First-principles data

NbO3CN in C2 by r2SCAN+rVV10 => cell volume per atom 15 Å^3/atom
AgCd4P3 in P4/mmm by r2SCAN meta-GGA => cell volume per atom 27 Å^3/atom